We ran r²SCAN on a (110) slab of Ni5Sc4Zn (P4/mmm) (6.6 Å film) and found that its calculated energy gap is 0.00 eV.